When Mg(Al)–Hᵢ in aluminum nitride (AlN) (charge -1, spin 1/2, about Cs symmetry, nucleus: Mg with 4 N at 2.02 to 2.05 Å, part of the defect, 2.32 Å from the atom with the most spin) is calculated with r2SCAN on HSE06 geometries (remark: this charge is never the stable one), the ²⁵Mg quadrupolar coupling constant CQ is 2.41 MHz and the Voronoi spin population of the atom is -0.002 electrons.
We ran DFT-HSE06 on Mg on C's site next to N on C's site in C (Fd-3m) (charge +1, spin 1, about C3v symmetry, nucleus: Mg with 1 N at 1.80 Å and 11 C at 1.87 to 2.55 Å, part of the defect, 1.87 Å from the atom with the most spin) and found that its ²⁵Mg quadrupolar coupling constant CQ is -17.5 MHz, its ηQ is 0.00, its Voronoi spin population of the atom is 0.127 electrons, its s-projected spin magnetization within the atom's PAW sphere is -0.011 electrons, its p-projected spin magnetization within the atom's PAW sphere is 0.081 electrons and its d contribution to the site's PAW-sphere spin magnetisation is 0.039 electrons.
When Li on Mg's site in MgO (Fm-3m) (charge 0, spin 1/2, about C4v symmetry, nucleus: Mg with 6 O at 2.06 to 2.14 Å, 2.14 Å from the atom with the most spin, mean of 4 alike) is calculated with PBEsol on HSE06 geometries (remark: HSE06, which gave the structure, may spread the hole too far), the ²⁵Mg quadrupolar coupling constant CQ is 0.57 MHz and the Voronoi spin population of the atom is -0.003 electrons.
When Mg on Hf's site next to Ti on Hf's site in HfZrO4 (Pc) (polar orthorhombic phase, Hf and Zr in alternate (001) planes, charge -1, spin 1/2, about C1 symmetry, nucleus: Mg with 6 O at 2.08 to 2.34 Å, part of the defect, 2.1 Å from the atom with the most spin) is calculated with r2SCAN on HSE06 geometries (remark: this charge is never the stable one), the ²⁵Mg quadrupolar coupling constant CQ is 4.88 MHz and the Voronoi spin population of the atom is -0.005 electrons.